DFT results

[PBEsol] Mg2 Pb4 S1 Se4 Te1 (Amm2): hole conductivity effective mass (directional harmonic mean) = 0.178 m0
[PBE+D3(BJ)] Pt2 Se3 Te1 (P2/m) (remark: doubtful): density of electronic states g(E) within roughly 0.4 eV on either side of the Fermi level = 0.293 states/eV per atom